Relaxed structures from a DFT study of interstitial C near the interface of nitrided SiO2 on 4H-SiC(11-20)

They can include metastable forms and reference structures, such as a clean host or a free molecule. Learned potentials proposed many of the starting structures, and made any amorphous part.

A periodic cell (C69H4N12O60Si107), relaxed in r2SCAN:
252
Lattice="10.6618 0 0 0 10.0772 0 0.2082 1.0451 27.3764" pbc="T T T"
C 2.752 2.174 0.54
Si 2.663 0.215 0.567
Si 0.978 2.922 0.622
Si 8.044 0.435 0.709
Si 9.986 5.421 0.666
Si 6.24 7.849 0.672
C 6.334 9.723 0.674
Si 6.297 2.888 0.762
N 0.912 4.682 0.846
Si 4.625 5.324 0.762
Si 0.969 7.88 0.751
N 1.034 9.644 0.827
N 7.883 2.185 0.891
N 6.247 4.64 0.878
N 4.663 7.079 0.852
N 10.046 7.173 0.868
Si 0.101 0.277 2.148
C 0.069 2.167 2.117
C 8.971 4.702 2.112
C 7.248 7.204 2.109
Si 3.683 7.794 2.143
C 3.646 9.706 2.091
C 8.992 9.733 2.136
Si 5.404 0.299 2.17
C 5.375 2.182 2.224
Si 3.613 2.797 2.179
Si 8.941 2.812 2.16
C 3.623 4.689 2.216
Si 1.859 5.312 2.196
Si 7.2 5.318 2.179
C 1.921 7.193 2.195
Si 9.024 7.832 2.152
Si 2.726 0.311 3.65
Si 8.1 0.276 3.715
C 2.712 2.188 3.691
C 8.09 2.179 3.734
Si 0.944 2.801 3.709
Si 6.297 2.801 3.745
C 6.313 4.696 3.741
Si 9.868 5.314 3.717
C 4.555 7.218 3.694
C 9.914 7.214 3.704
Si 1.013 7.832 3.729
Si 6.354 7.824 3.685
C 0.968 9.728 3.714
C 6.316 9.717 3.701
C 0.981 4.69 3.752
Si 4.524 5.312 3.781
Si 3.603 7.994 5.107
Si 5.419 0.277 5.236
C 7.337 7.179 5.156
Si 9.053 7.821 5.23
C 3.602 9.827 5.187
Si 0.09 0.266 5.264
C 0.08 2.156 5.26
C 5.406 2.158 5.266
Si 3.616 2.764 5.268
Si 8.969 2.78 5.275
C 3.649 4.655 5.332
C 8.976 4.664 5.258
Si 1.88 5.307 5.308
Si 7.206 5.291 5.267
C 1.895 7.22 5.296
C 8.984 9.71 5.255
C 4.801 7.518 6.345
Si 6.528 7.841 6.664
Si 8.097 0.263 6.803
C 2.72 2.125 6.816
C 8.081 2.142 6.815
Si 6.299 2.736 6.81
Si 0.951 2.765 6.816
C 6.326 4.615 6.808
C 0.952 4.657 6.825
Si 9.841 5.286 6.815
C 9.851 7.182 6.808
Si 0.955 7.805 6.838
C 0.948 9.691 6.823
C 6.322 9.717 6.776
Si 2.716 10.319 6.796
Si 4.531 5.08 6.976
C 4.35 6.8 7.387
C 5.371 2.098 8.339
Si 7.152 5.28 8.349
C 7.167 7.175 8.304
Si 5.382 10.27 8.331
C 10.714 2.13 8.358
Si 3.572 2.68 8.401
Si 8.938 2.76 8.368
C 8.935 4.648 8.358
Si 1.796 5.243 8.395
C 1.689 7.145 8.436
Si 8.949 7.79 8.355
C 3.582 9.636 8.351
C 8.944 9.681 8.356
Si 10.717 10.313 8.375
C 3.538 4.52 8.45
Si 3.409 7.757 8.557
C 2.68 2.076 9.944
C 8.027 2.121 9.904
Si 0.909 2.729 9.922
Si 6.245 2.74 9.882
C 0.902 4.616 9.928
C 6.249 4.638 9.888
Si 4.462 5.244 9.922
Si 9.79 5.257 9.918
C 9.767 7.151 9.922
Si 6.238 7.776 9.86
C 0.91 9.663 9.941
C 6.255 9.661 9.874
Si 2.69 10.277 9.93
Si 8.036 10.301 9.895
C 4.453 7.15 9.994
Si 0.859 7.777 9.954
C 5.357 2.125 11.42
Si 7.112 5.266 11.44
C 7.12 7.161 11.413
Si 8.902 7.78 11.445
C 8.903 9.673 11.45
Si 5.37 10.297 11.413
C 10.671 2.108 11.456
Si 3.563 2.735 11.475
Si 8.888 2.727 11.47
C 3.585 4.627 11.466
C 8.886 4.62 11.458
Si 1.798 5.243 11.455
C 1.8 7.153 11.453
Si 3.584 7.774 11.519
C 3.581 9.668 11.478
Si 10.681 10.291 11.492
C 7.985 2.106 13.047
Si 0.856 2.702 13.027
Si 6.218 2.749 12.982
C 0.894 4.604 12.999
C 6.229 4.639 13.021
Si 4.442 5.264 13.024
Si 9.806 5.263 12.971
C 9.841 7.151 12.973
Si 0.95 7.766 13.005
Si 6.273 7.775 12.983
C 6.257 9.67 12.957
Si 2.671 10.316 13.025
Si 8.034 10.279 13.018
C 2.632 2.121 13.059
C 4.51 7.147 13.066
C 0.914 9.656 13.095
N 10.537 1.986 14.339
N 5.192 2.12 14.26
N 3.453 4.602 14.34
N 1.97 7.087 14.275
N 7.283 7.118 14.279
Si 1.843 5.348 14.435
N 8.973 9.56 14.359
Si 5.314 10.434 14.38
Si 8.952 2.745 14.546
Si 3.611 2.85 14.487
Si 7.205 5.358 14.467
Si 3.547 7.802 14.52
Si 8.894 7.798 14.45
C 3.615 9.668 14.504
C 8.959 4.647 14.557
Si 10.562 10.311 14.576
H 3.111 10.035 15.408
O 6.32 10.095 15.589
O 0.875 5.129 15.75
H 8.369 2.248 15.812
O 6.422 4.909 15.807
O 9.598 7.089 15.762
Si 9.936 5.478 15.929
O 4.139 7.308 15.948
O 3.131 2.495 16.02
O 0.413 9.882 16.09
O 4.135 4.67 17.146
Si 5.718 5.034 17.237
Si 6.385 10.002 17.17
Si 3.32 3.306 17.43
O 9.498 5.03 17.422
Si 4.629 7.581 17.459
O 5.136 9.102 17.65
O 7.774 9.333 17.587
Si 0.521 9.959 17.721
O 6.397 1.4 17.779
O 5.834 6.548 17.775
O 0.381 1.43 18.138
O 1.882 3.571 18.086
O 6.396 3.985 18.254
O 1.952 9.419 18.252
O 4.207 2.492 18.526
O 3.43 7.322 18.509
O 10.076 9.127 18.58
Si 5.818 2.553 18.722
Si 0.933 2.652 19.021
Si 9.854 5.009 18.998
Si 8.521 9.271 19.012
O 0.412 6.042 19.306
Si 2.735 8.513 19.35
O 10.312 3.528 19.459
O 7.877 8.012 19.793
O 8.602 5.477 19.923
O 8.267 10.581 19.944
O 3.92 9.34 20.068
O 6.304 2.322 20.229
O 1.823 2.151 20.27
O 1.764 7.92 20.502
Si 0.648 6.786 20.73
Si 8.422 6.858 20.772
Si 7.21 1.199 20.963
O 9.89 7.396 21.231
Si 4.562 9.784 21.476
O 6.15 10.139 21.452
Si 2.368 1.845 21.744
O 3.763 1.051 21.858
O 1.043 5.706 21.878
O 7.458 6.631 22.038
O 8.06 1.961 22.119
O 1.191 0.988 22.465
O 4.311 8.579 22.525
O 2.666 3.186 22.609
O 9.694 4.114 22.618
O 7.014 4.222 22.942
Si 8.339 3.281 23.025
Si 0.192 5.151 23.143
Si 6.849 5.798 23.301
O 5.316 6.311 23.57
Si 4.964 7.894 23.831
O 10.189 6.361 23.951
O 6.419 8.549 24.023
Si 1.055 10.857 24.062
Si 2.342 3.409 24.179
O 1.214 4.546 24.23
O 10.17 10.733 24.436
O 1.946 9.6 24.503
O 8.617 2.806 24.556
O 7.706 5.992 24.672
O 1.69 2.071 24.81
O 8.917 8.272 25.005
O 7.594 10.543 24.983
O 3.627 3.784 25.068
Si 9.119 6.671 25.099
O 4.048 8.249 25.13
Si 8.926 1.352 25.178
Si 7.466 8.953 25.157
Si 2.889 9.201 25.753
Si 4.072 4.031 26.598
O 9.57 6.152 26.566
O 6.951 8.425 26.587
O 3.424 10.53 26.586
O 9.198 1.342 26.764
O 5.625 3.511 26.809
H 0.438 3.661 26.765
O 4.142 5.657 26.835
O 1.929 8.4 26.781
H 6.006 1.04 27.158

A periodic cell (C69H4N12O60Si107), relaxed in r2SCAN:
252
Lattice="10.6618 0 0 0 10.0772 0 0.2082 1.0451 27.3764" pbc="T T T"
C 2.684 2.102 0.533
Si 2.589 0.145 0.57
Si 0.905 2.853 0.609
Si 7.973 0.376 0.716
Si 4.547 5.254 0.737
Si 9.899 5.36 0.661
Si 0.868 7.819 0.726
Si 6.15 7.789 0.696
C 6.261 9.663 0.694
Si 6.231 2.825 0.778
N 0.826 4.616 0.819
N 4.57 7.009 0.832
N 0.956 9.583 0.823
N 7.815 2.125 0.901
N 6.17 4.578 0.886
N 9.943 7.114 0.871
Si 0.03 0.217 2.146
C 10.663 2.103 2.111
C 8.888 4.643 2.106
Si 3.588 7.723 2.124
C 3.578 9.627 2.097
C 8.916 9.677 2.145
Si 5.338 0.233 2.197
C 5.314 2.119 2.244
Si 3.545 2.71 2.175
Si 8.874 2.754 2.164
C 3.539 4.609 2.175
Si 1.775 5.244 2.164
Si 7.119 5.259 2.189
C 1.812 7.128 2.166
C 7.137 7.145 2.152
Si 8.907 7.775 2.154
Si 2.678 0.175 3.682
Si 8.041 0.226 3.733
C 2.655 2.055 3.689
Si 0.888 2.723 3.696
C 0.891 4.614 3.708
Si 4.45 5.232 3.727
Si 9.781 5.26 3.701
C 4.449 7.144 3.67
C 9.75 7.16 3.709
Si 0.852 7.772 3.683
C 0.893 9.661 3.713
C 6.254 9.659 3.731
C 8.04 2.132 3.751
Si 6.243 2.739 3.767
C 6.253 4.642 3.761
Si 6.241 7.77 3.752
Si 3.405 7.751 5.094
Si 3.562 2.667 5.232
C 3.53 4.507 5.192
Si 1.786 5.234 5.241
C 1.684 7.137 5.196
Si 0.05 0.231 5.272
C 0.044 2.126 5.269
C 5.366 2.09 5.3
Si 8.934 2.758 5.283
C 8.929 4.647 5.267
Si 7.145 5.275 5.295
C 7.161 7.171 5.314
Si 8.944 7.787 5.28
C 3.578 9.631 5.267
C 8.938 9.677 5.275
Si 5.382 10.261 5.286
C 4.332 6.793 6.276
Si 4.524 5.072 6.668
C 2.714 2.121 6.818
C 8.076 2.136 6.836
Si 6.294 2.731 6.832
Si 0.946 2.76 6.812
C 6.321 4.611 6.839
C 0.948 4.652 6.815
Si 9.836 5.281 6.813
C 9.846 7.176 6.828
Si 0.95 7.799 6.799
C 0.943 9.686 6.823
C 6.316 9.71 6.843
Si 2.71 10.314 6.827
Si 8.092 10.334 6.829
Si 6.52 7.835 6.956
C 4.8 7.511 7.31
C 3.647 4.655 8.312
Si 1.88 5.307 8.33
C 1.889 7.217 8.339
C 0.078 2.15 8.368
C 5.401 2.155 8.373
Si 3.617 2.765 8.366
Si 8.963 2.771 8.376
C 8.972 4.653 8.367
Si 7.202 5.284 8.377
Si 9.048 7.812 8.406
C 8.979 9.702 8.376
C 3.591 9.825 8.428
Si 0.084 10.337 8.383
Si 5.407 10.352 8.378
C 7.332 7.171 8.46
Si 3.595 7.991 8.542
C 2.728 2.198 9.942
C 8.066 2.158 9.92
Si 0.955 2.797 9.911
Si 6.289 2.791 9.902
C 0.981 4.682 9.886
C 6.299 4.682 9.909
Si 4.524 5.313 9.872
Si 9.867 5.3 9.903
C 9.919 7.194 9.93
Si 1.008 7.826 9.912
Si 6.339 7.82 9.925
C 0.974 9.719 9.942
C 6.304 9.709 9.899
Si 8.084 10.341 9.913
C 4.545 7.216 9.971
Si 2.726 10.402 9.964
C 5.408 2.179 11.436
C 3.656 4.697 11.432
Si 1.869 5.3 11.429
Si 7.183 5.315 11.45
C 1.896 7.207 11.435
Si 9.008 7.826 11.448
Si 5.425 10.354 11.433
C 10.73 2.163 11.45
Si 3.621 2.811 11.472
Si 8.946 2.775 11.471
C 8.957 4.67 11.451
C 7.219 7.211 11.454
Si 3.668 7.834 11.507
C 3.636 9.736 11.485
C 8.967 9.718 11.457
Si 10.741 10.341 11.49
Si 0.918 2.754 13.02
Si 6.279 2.801 12.993
C 0.963 4.658 12.979
C 6.298 4.691 13.029
Si 4.515 5.325 13.004
Si 9.876 5.312 12.967
C 9.923 7.2 12.98
Si 1.028 7.82 12.989
Si 6.356 7.829 13.008
C 6.321 9.723 12.972
Si 8.097 10.327 13.026
Si 2.733 10.373 13.032
C 2.694 2.18 13.053
C 8.047 2.155 13.052
C 4.591 7.207 13.058
C 0.979 9.709 13.091
N 10.603 2.034 14.335
N 5.252 2.173 14.271
N 3.524 4.657 14.316
N 2.044 7.137 14.256
N 7.357 7.168 14.307
Si 1.913 5.401 14.417
N 9.036 9.608 14.363
Si 5.372 10.487 14.389
Si 9.02 2.794 14.548
Si 3.671 2.906 14.479
Si 7.272 5.407 14.482
Si 8.97 7.845 14.46
Si 3.616 7.854 14.513
C 3.674 9.72 14.509
C 9.029 4.696 14.554
Si 10.625 10.358 14.573
H 3.171 10.078 15.417
O 6.368 10.136 15.6
O 0.951 5.176 15.735
H 8.439 2.3 15.816
O 6.49 4.951 15.824
O 9.68 7.135 15.769
Si 10.011 5.521 15.926
O 4.196 7.347 15.942
O 3.166 2.55 16.003
O 0.465 9.908 16.085
O 4.178 4.703 17.14
Si 5.762 5.067 17.244
Si 6.419 10.032 17.18
Si 3.356 3.341 17.423
O 9.566 5.061 17.414
Si 4.663 7.614 17.463
O 7.802 9.348 17.589
O 5.166 9.137 17.656
Si 0.546 9.982 17.718
O 6.443 1.429 17.79
O 5.865 6.58 17.789
O 0.402 1.458 18.112
O 1.919 3.593 18.089
O 6.427 4.013 18.267
O 1.968 9.438 18.263
O 4.241 2.516 18.512
O 3.452 7.348 18.499
O 10.099 9.157 18.583
Si 5.848 2.578 18.727
Si 0.961 2.666 19.009
Si 9.892 5.027 18.995
Si 8.542 9.283 19.016
O 0.446 6.057 19.322
Si 2.749 8.525 19.354
O 10.344 3.544 19.454
O 7.898 8.017 19.785
O 8.631 5.487 19.912
O 8.266 10.582 19.955
O 3.932 9.358 20.068
O 6.313 2.333 20.238
O 1.835 2.13 20.254
O 1.787 7.926 20.513
Si 0.663 6.799 20.75
Si 8.435 6.863 20.767
Si 7.208 1.201 20.974
O 9.899 7.409 21.237
Si 4.554 9.788 21.489
O 6.139 10.152 21.471
Si 2.335 1.822 21.743
O 3.733 1.038 21.888
O 1.036 5.717 21.903
O 7.453 6.627 22.019
O 8.066 1.95 22.128
O 1.142 0.967 22.444
O 4.292 8.568 22.517
O 2.603 3.17 22.604
O 9.693 4.1 22.65
O 7.005 4.211 22.913
Si 8.328 3.272 23.037
Si 0.182 5.153 23.165
Si 6.823 5.785 23.269
O 5.283 6.286 23.526
Si 4.911 7.859 23.826
O 10.161 6.36 23.964
Si 0.988 10.833 24.04
O 6.358 8.515 24.062
Si 2.294 3.379 24.178
O 1.209 4.557 24.254
O 10.102 10.706 24.42
O 1.883 9.578 24.48
O 8.566 2.784 24.572
O 7.664 5.974 24.649
O 1.607 2.051 24.794
O 8.863 8.25 25.026
O 7.53 10.513 24.998
O 3.598 3.692 25.06
Si 9.069 6.649 25.098
O 3.959 8.187 25.107
Si 8.866 1.321 25.183
Si 7.408 8.923 25.189
Si 2.804 9.146 25.735
Si 4.017 3.954 26.595
O 9.491 6.097 26.559
O 6.907 8.382 26.621
O 3.347 10.458 26.59
O 1.814 8.35 26.742
O 9.134 1.291 26.772
O 5.566 3.436 26.826
H 0.368 3.576 26.755
O 4.086 5.584 26.8
H 5.924 11.061 27.186

A periodic cell (C69H4N12O60Si107), relaxed in r2SCAN:
252
Lattice="10.6618 0 0 0 10.0772 0 0.2082 1.0451 27.3764" pbc="T T T"
C 2.723 2.143 0.528
Si 2.63 0.189 0.558
Si 0.948 2.89 0.611
Si 8.019 0.405 0.706
Si 4.596 5.293 0.728
Si 9.951 5.393 0.657
Si 6.21 7.818 0.658
Si 0.927 7.853 0.733
C 6.308 9.693 0.671
Si 6.273 2.858 0.761
N 0.876 4.651 0.827
N 4.626 7.048 0.782
N 1.002 9.617 0.821
N 7.858 2.155 0.891
N 6.219 4.61 0.87
N 10.006 7.145 0.864
Si 0.076 0.247 2.146
C 0.045 2.136 2.113
C 8.94 4.673 2.104
C 7.211 7.174 2.109
Si 3.65 7.764 2.079
Si 8.983 7.804 2.148
C 3.618 9.675 2.075
C 8.965 9.705 2.137
Si 5.378 0.27 2.167
C 5.352 2.153 2.224
Si 3.587 2.76 2.17
Si 8.916 2.783 2.157
C 3.593 4.653 2.182
Si 1.829 5.28 2.172
Si 7.168 5.288 2.173
C 1.879 7.163 2.17
C 4.518 7.195 3.592
Si 2.715 0.247 3.66
Si 8.076 0.253 3.715
C 2.696 2.131 3.691
C 8.069 2.156 3.735
Si 0.926 2.764 3.701
Si 6.273 2.773 3.747
C 0.948 4.654 3.727
C 6.286 4.671 3.74
Si 4.493 5.29 3.741
Si 9.835 5.284 3.707
C 9.854 7.186 3.71
Si 0.968 7.798 3.712
Si 6.307 7.801 3.674
C 0.943 9.693 3.715
C 6.292 9.693 3.701
Si 3.594 7.873 5.046
Si 5.399 0.238 5.244
C 7.25 7.175 5.207
C 3.607 9.725 5.218
Si 0.075 0.246 5.268
C 0.064 2.138 5.262
C 5.39 2.128 5.276
Si 3.599 2.74 5.257
Si 8.949 2.761 5.276
C 3.606 4.616 5.276
C 8.955 4.651 5.257
Si 1.847 5.268 5.274
Si 7.176 5.276 5.27
C 1.856 7.176 5.259
Si 9.005 7.807 5.25
C 8.96 9.692 5.261
C 4.69 7.021 6.198
C 2.72 2.117 6.813
C 8.064 2.119 6.821
Si 6.29 2.735 6.816
Si 0.948 2.759 6.812
C 6.338 4.603 6.818
C 0.946 4.652 6.818
Si 4.59 5.201 6.827
Si 9.835 5.279 6.811
C 9.856 7.177 6.815
Si 0.978 7.798 6.821
Si 6.423 7.79 6.753
C 0.952 9.683 6.823
C 6.269 9.661 6.798
Si 2.723 10.304 6.808
Si 8.069 10.311 6.809
C 4.581 6.935 7.548
C 5.381 2.122 8.351
C 10.72 2.136 8.36
Si 3.592 2.736 8.372
Si 8.94 2.757 8.368
C 3.581 4.606 8.371
C 8.943 4.649 8.36
Si 1.829 5.261 8.369
Si 7.158 5.274 8.361
C 1.81 7.166 8.397
C 7.184 7.174 8.354
Si 8.968 7.8 8.363
C 3.596 9.707 8.392
C 8.947 9.686 8.361
Si 0.063 10.319 8.374
Si 5.387 10.305 8.357
Si 3.527 7.859 8.655
C 2.702 2.136 9.937
C 8.038 2.138 9.912
Si 0.926 2.758 9.916
Si 6.256 2.764 9.892
C 0.93 4.644 9.913
C 6.26 4.659 9.9
Si 4.48 5.292 9.906
Si 9.816 5.27 9.91
C 9.821 7.168 9.913
Si 0.926 7.793 9.934
Si 6.27 7.799 9.919
C 0.936 9.684 9.939
C 6.272 9.685 9.893
Si 8.052 10.319 9.906
Si 2.707 10.334 9.95
C 4.492 7.193 10.097
C 5.373 2.151 11.43
Si 1.825 5.268 11.45
Si 7.136 5.286 11.448
C 7.166 7.182 11.443
Si 8.948 7.8 11.449
Si 5.387 10.326 11.431
C 10.694 2.131 11.454
Si 8.909 2.748 11.471
Si 3.582 2.772 11.477
C 8.911 4.642 11.457
C 3.61 4.659 11.459
C 1.831 7.178 11.458
C 3.596 9.706 11.499
C 8.928 9.693 11.454
Si 10.705 10.312 11.493
Si 3.613 7.809 11.578
C 8.007 2.128 13.05
Si 0.877 2.727 13.028
Si 6.239 2.774 12.99
C 0.917 4.629 12.995
C 6.253 4.664 13.029
Si 4.467 5.294 13.028
Si 9.83 5.285 12.972
C 9.871 7.173 12.98
Si 0.975 7.79 13.009
Si 6.303 7.799 13.01
C 6.279 9.694 12.971
Si 2.689 10.348 13.041
Si 8.056 10.3 13.025
C 2.652 2.151 13.063
C 4.54 7.176 13.112
C 0.936 9.681 13.098
N 10.559 2.008 14.34
N 5.213 2.144 14.268
N 3.476 4.626 14.34
N 1.992 7.111 14.279
N 7.312 7.14 14.302
Si 1.867 5.371 14.434
N 8.995 9.582 14.364
Si 5.332 10.459 14.392
Si 8.975 2.767 14.549
Si 3.632 2.876 14.489
Si 7.23 5.38 14.479
Si 8.923 7.819 14.46
C 3.631 9.697 14.521
C 8.984 4.669 14.559
Si 3.565 7.829 14.552
Si 10.583 10.333 14.578
H 3.133 10.07 15.426
O 6.331 10.108 15.602
O 0.902 5.145 15.749
H 8.392 2.27 15.814
O 6.446 4.928 15.818
O 9.633 7.108 15.769
Si 9.964 5.496 15.932
O 3.146 2.518 16.02
O 4.135 7.336 15.987
O 0.431 9.893 16.089
O 4.154 4.686 17.151
Si 5.737 5.05 17.247
Si 6.402 10.016 17.183
Si 3.338 3.322 17.433
O 9.524 5.042 17.423
Si 4.645 7.598 17.492
O 7.793 9.344 17.587
O 5.159 9.118 17.678
Si 0.534 9.966 17.72
O 6.421 1.415 17.787
O 5.852 6.562 17.79
O 0.395 1.439 18.128
O 1.9 3.582 18.091
O 6.412 3.999 18.263
O 1.961 9.416 18.251
O 4.225 2.503 18.525
O 3.454 7.332 18.548
O 10.09 9.139 18.585
Si 5.834 2.565 18.728
Si 0.949 2.656 19.017
Si 9.873 5.015 19
Si 8.534 9.275 19.015
O 0.426 6.052 19.314
Si 2.736 8.525 19.365
O 10.331 3.533 19.46
O 7.888 8.012 19.786
O 8.616 5.478 19.921
O 8.27 10.58 19.951
O 3.909 9.376 20.075
O 6.313 2.328 20.236
O 1.838 2.135 20.259
O 1.764 7.934 20.517
Si 0.653 6.794 20.742
Si 8.426 6.859 20.77
Si 7.213 1.2 20.97
O 9.891 7.4 21.238
Si 4.559 9.794 21.487
O 6.147 10.145 21.459
Si 2.359 1.836 21.743
O 3.76 1.056 21.89
O 1.044 5.71 21.887
O 7.451 6.63 22.026
O 8.067 1.954 22.125
O 1.174 0.976 22.449
O 4.304 8.573 22.515
O 2.632 3.186 22.599
O 9.701 4.102 22.629
O 7.015 4.217 22.927
Si 8.339 3.277 23.029
Si 0.194 5.147 23.15
Si 6.838 5.792 23.284
O 5.302 6.299 23.548
Si 4.942 7.878 23.823
O 10.18 6.355 23.951
O 6.393 8.535 24.032
Si 1.028 10.845 24.045
Si 2.324 3.395 24.174
O 1.217 4.552 24.243
O 10.142 10.725 24.419
O 1.918 9.587 24.486
O 8.599 2.801 24.564
O 7.689 5.987 24.658
O 1.657 2.059 24.796
O 8.905 8.265 24.984
O 7.571 10.533 24.975
O 3.623 3.733 25.055
Si 9.101 6.664 25.089
O 4.01 8.223 25.111
Si 8.904 1.341 25.174
Si 7.453 8.942 25.152
Si 2.853 9.177 25.738
Si 4.053 3.991 26.587
O 9.537 6.135 26.556
O 6.967 8.405 26.588
O 3.388 10.502 26.577
O 9.175 1.314 26.761
O 5.604 3.471 26.81
H 0.405 3.62 26.759
O 4.123 5.618 26.801
O 1.88 8.378 26.757
H 5.98 11.092 27.157
